First-principles data

[optB88-vdW//rev-vdW-DF2] cyclo[C(CHC)CHCHCHCHCH] adsorbed on Ru(10-11) (remark: the same calculation in rev-vdW-DF2 missed its lab check): reaction energy of formation from gaseous CH₄ and gaseous H₂ = 5.81 eV
[r2SCAN+rVV10] densified form of amorphous SiO₂, one N2 molecule, at one cell's lowest site, centred 2.47 Å from the nearest atom of the undisturbed glass, closest contact N to O 2.67 Å, at rest (remark: the glass is a bond-switching model): harmonic wavenumber ν̃ of the highest-frequency guest mode in a rigid glass matrix = 2490 cm⁻¹, 2nd highest harmonic frequency from the guest-only partial Hessian = 230 cm⁻¹, 3rd highest harmonic frequency from the guest-only partial Hessian = 220 cm⁻¹, rigid-host harmonic frequency ω of guest mode 4 (in descending order of frequency) = 170 cm⁻¹, rigid-host harmonic frequency ω of guest mode 5 (in descending order of frequency) = 110 cm⁻¹, rigid-host harmonic frequency ω of guest mode 6 (in descending order of frequency) = 70 cm⁻¹
[PBEsol] a (110) superlattice of rutile TiO2 and SnO2, 1 and 3 cation planes in turn, stress-free, space group Pm, the ideal rutile cell's axes a ≤ b (remark: the same calculation in r2SCAN+rVV10 missed its lab check; undoped rutile TiO2 comes out much too soft): ω_soft (E ∥ a) = 213 cm⁻¹, soft-mode frequency along the b axis = 213 cm⁻¹, soft-mode frequency (E ∥ c) = 66 cm⁻¹, relative contribution of the soft mode to the lattice dielectric constant along a = 0.13, relative contribution of the soft mode to the lattice dielectric constant along b = 0.13, soft-mode fraction of the ionic dielectric constant along c = 0.34
[B2GP-PLYP-D3(BJ)//ωB97X-D3(BJ)] gaseous CoH(CO)2, name: dicarbonylhydridocobalt (remark: not checked against measurements): vertical IP = 8.64 eV, electron affinity at the fixed neutral geometry = 0.71 eV